* Remeika phase La3Ru4Sn13(111) slab, terminated by 3 Sn, with Sn beneath and, on the other side, terminated by 3 Sn, with La3Ru4 beneath: DFT-r2SCAN mean surface energy 1.14 J/m², mean tensile surface stress averaged over directions 0.7 N/m
* YPdSn (P-62m), (0001) surface, ending in Y3Pd over Pd2Sn3 and, on the other side, ending in Pd2Sn3 over Y3Pd: DFT-r2SCAN mean surface energy 1.43 J/m², mean tensile surface stress averaged over directions 0.6 N/m
* Ag2CdS3SiTe(110) slab (No. 8), terminated by a half layer of Cd, with Te beneath and, on the other side, terminated by a half layer of Cd, with S beneath: DFT-r2SCAN mean surface energy 0.36 J/m², mean tensile surface stress averaged over directions 0.3 N/m
* HfMnS4Zn(011) slab (No. 74), terminated by a half layer of S, with Zn beneath and, on the other side, terminated by a half layer of S, with S beneath: DFT-r2SCAN mean surface energy 0.98 J/m², mean tensile surface stress averaged over directions 0.0 N/m
* Cu2MnIn (Fm-3m), (111) surface, ending in Mn over Cu and, on the other side, ending in Cu over In: DFT-r2SCAN mean surface energy 1.47 J/m², mean tensile surface stress averaged over directions 0.4 N/m
* BaCoO5Sm2(013) slab (No. 71), CoO-terminated, with O beneath and, on the other side, O-terminated, with O and Sm beneath: r2SCAN+U mean surface energy 0.97 J/m², mean tensile surface stress averaged over directions 2.3 N/m
* Ca11InSb9(101) slab (No. 45), Sb-terminated, with CaSb beneath and, on the other side, Ca-terminated, with Ca and Sb beneath: r2SCAN+rVV10 mean surface energy 0.83 J/m², mean tensile surface stress averaged over directions 0.6 N/m
* BaCu2GeS4(10-10) slab (No. 152), terminated by a half layer of S, with Ge beneath and, on the other side, terminated by a half layer of S, with S and Cu beneath: DFT-r2SCAN mean surface energy 0.58 J/m², filled surface states above valence top 0.16 eV, empty surface states below conduction bottom 0.31 eV, mean tensile surface stress averaged over directions 0.3 N/m
* S5Sc5Si(20-1) slab (No. 12), Sc2S3-terminated, with Sc3SiS2 beneath and, on the other side, Sc3SiS2-terminated, with Sc2S3 beneath: DFT-r2SCAN mean surface energy 0.69 J/m², mean tensile surface stress averaged over directions 1.4 N/m
* HfNTi(010) slab (No. 65), Ti2N2-terminated, with Hf beneath and, on the other side, Hf-terminated, with Hf beneath: DFT-r2SCAN mean surface energy 2.39 J/m², mean tensile surface stress averaged over directions 3.0 N/m
* half-Heusler RhSbTi(111) slab (No. 216), Sb-terminated, with Rh beneath and, on the other side, Ti-terminated, with Rh beneath: DFT-r2SCAN mean surface energy 1.82 J/m², mean tensile surface stress averaged over directions 0.1 N/m
* IrSiTa(100) slab (No. 62), terminated by a half layer of Ta, with Ta beneath and, on the other side, terminated by a half layer of Ta, with Ir beneath: DFT-r2SCAN mean surface energy 3.16 J/m², mean tensile surface stress averaged over directions -0.2 N/m
* Ge2LaMgPd(001) slab (No. 119), MgPd-terminated, with Ge beneath and, on the other side, Ge-terminated, with La beneath: DFT-r2SCAN mean surface energy 1.28 J/m², mean tensile surface stress averaged over directions 1.5 N/m
* PtScZn(010) slab (No. 63), terminated by 2 Zn, with Pt beneath and, on the other side, Pt-terminated, with Sc beneath: DFT-r2SCAN mean surface energy 1.44 J/m², mean tensile surface stress averaged over directions 1.3 N/m
* ordered GaSb0.5P0.5(101) slab (No. 122), terminated by a half layer of Sb, with Ga beneath: DFT-r2SCAN mean surface energy 0.87 J/m², empty surface states below conduction bottom 0.26 eV, mean tensile surface stress averaged over directions 1.3 N/m
* PbTe2(110) slab (No. 205), terminated by a half layer of Pb2Te2, with Te beneath: r2SCAN+rVV10 mean surface energy 0.45 J/m², mean tensile surface stress averaged over directions 0.3 N/m